{"formula": "ScLuLa6", "sg": "No. 25", "case": "SL with (m, n) = (2, 2)", "xc": "r2SCAN meta-GGA", "average distance d_avg from Lu to the 12 nearest atoms [Å]": 3.676}